{"formula": "wurtzite GaN", "sg": "P63mc", "case": "point defect Hg_Ga, charge +1, spin 1, about Cs symmetry, nucleus: Ga with 4 N at 1.93 to 1.97 Å, 1.97 Å from the atom with the most spin", "xc": "HSE06", "⁶⁹Ga quadrupole coupling constant [MHz]": 15.6, "η_EFG": 0.32, "atomic spin population (Voronoi partitioning) [electrons]": -0.003, "PAW-sphere s spin population of the atom [electrons]": -0.004, "Np↑ − Np↓ in the atom's PAW sphere [electrons]": -0.007, "d-projected spin magnetization within the atom's PAW sphere [electrons]": 0.008}